{"compound": "SrLaRu2Pb2", "space_group": "P4mm", "method": "r2SCAN", "theoretical density [g/cc]": 8.780, "average nearest-neighbour interatomic distance [angstrom]": 2.894, "unit-cell parameter a [angstrom]": 4.693, "unit cell dimension c [angstrom]": 7.239, "mean Pb-site bond distance (CN = 4) [angstrom]": 2.780}
{"compound": "CaTiBr6", "space_group": "R-3", "method": "HSE06", "strong-absorption edge at α = 10 × 10⁴ cm⁻¹ [eV]": 2.565, "reflectivity R(λ = 589 nm) [%]": 20.59, "n at 589 nm": 2.661, "imaginary part of the refractive index at 589 nm": 0.000, "n at 193 nm": 2.583, "imaginary part of the refractive index at 193 nm": 0.911}